| Compound | Space group | System | experimental value | Theory | Remark | Result |
|---|---|---|---|---|---|---|
| monoclinic Se | C2, No. 5 | - | Se (amorphous): Young's modulus 9.86 GPa (ultrasonic sound velocity), Poisson's ratio 0.315 (ultrasonic sound velocity); Se (trigonal, P3121): shear modulus 9.2 GPa (isotropic value for single-crystal data) | r2SCAN+rVV10 | - | isotropic shear modulus μ (Hill approximation) 11.45 GPa; Hill-averaged Young's modulus 29.03 GPa; polycrystalline Poisson's ratio ν (Hill average) 0.268 |
| monoclinic ordered Ta<sub>0.5</sub>Nb<sub>1.5</sub>O<sub>5</sub> | Pm, No. 6 | - | - | r²SCAN | - | avg. distance from Nb to its 5 NNs 1.927 Å |
| monoclinic Hf<sub>3</sub>NbS<sub>8</sub> | P2/m, No. 10 | Va<sub>Hf</sub><sup>×</sup> (site 1 of 3), 24-atom supercell, referenced to the pure elements | - | r2SCAN+rVV10 | doubtful: it includes the strain energy of another functional's geometry | energy of formation 9.5 eV |
| monoclinic CaMgH<sub>4</sub>(100) surface | P2<sub>1</sub>/m, No. 11 | 11.5 Å thick film | - | LDA | - | E<sub>surf</sub> 1.1 J m-2 |